Computed values

1. CI3Th2(110) [No. 72]: r2SCAN meta-GGA work function φ 3.3 eV
2. BiNbO4 [P-1]: DD-r²SCANH with spin-orbit coupling bandgap difference (lowest direct − fundamental, DD-r2SCANH) 0.01 eV
3. Br4ITa [No. 2]: HSE06 hybrid DFT computed lowest direct bandgap 2.60 eV
4. OPbZr3 [No. 63]: Eliashberg theory (on r²SCAN's linear response, with PBEsol's spin-orbit correction) r2SCAN electronic specific heat coefficient γ, including any spin-orbit correction 19.24 mJ/(mol K²), anisotropic Eliashberg Tc (r2SCAN, with any spin-orbit correction) 12.3 K, λ 1.14, isotropic Migdal–Eliashberg critical temperature 11.7 K, spread of the SC gap Δ(k) over the FS (r2SCAN, incl. any SOC correction) 33 %, intrinsic London penetration depth from r²SCAN, with any correction for spin-orbit coupling 100 nm
5. C2GaNb3 [No. 194]: r2SCAN meta-GGA density 7.73 g cm⁻³, signed distance to the hull of all other phases (positive above) -11 meV atom⁻¹, cohesive energy 6.87 eV atom⁻¹, density of states at the Fermi level 0.26 per eV per atom
6. zavaritskite (bismuth oxide fluoride) [No. 129]: HSE06 hybrid DFT computed Eg 4.5 eV; vs lab value: band gap = 3.6 eV (matlockite (PbFCl) type)
7. Mn6Sn6Zr [No. 191]: r²SCAN+DMFT at 600 K with a fixed double counting relative change in ρ at one-tenth of the assumed scattering rate 1 %, thermoelectric power factor S²σ of the paramagnetic phase at 600 K from DMFT 0.0 μW/(cm K²), paramagnetic-state electron thermal conductivity at 600 K from dynamical mean-field theory 7.0 W/m-K
8. CdHg2STe2 [No. 36]: r²SCAN with independent particles and HSE06's gap, at long wavelengths long-wavelength birefringence in the independent-particle approximation 0.035, n(0) (IPA) 2.98